DFT results

With HSE, we obtain for Ga on Al's site next to interstitial H in theta-Al2O3 (C2/m) (charge 0, spin 1/2, on the Al site with 4 O at a mean 1.77 Å, about C1 symmetry, nucleus: O with 3 Al at 1.77 to 1.88 Å, 2.22 Å from the atom with the most spin) (remark: this charge is never the stable one) a local p-channel spin population (PAW-sphere projection) of 0.031 electrons.